Within SevenNet-0 (machine-learned potential), Na2RhO2F (P-3m1) is found to have a wavenumber of the lowest-lying optical phonon at the Brillouin zone centre (negative if imaginary) of 76.79 cm-1.